crystal	system	method	remark	C_Q(⁶⁹Ga) [MHz]	η_EFG
wurtzite gallium mononitride	sulfur-lithium pair (S_N–Li_Ga), charge +1, spin 1, about Cs symmetry, nucleus: Ga with 4 N at 1.94 to 1.95 Å, 3.53 Å from the atom with the most spin, mean of 2 alike	hybrid DFT (HSE06)	the sign means little, as η is near 1	2.04	0.98